Simulation summary

| Formula | Case | Functional | Volume [Å³ per atom] |
|---|---|---|---|
| spinel Ni3O4 | under biaxial strain of +3% in the (001) plane | DFT-LDA | 9.0 |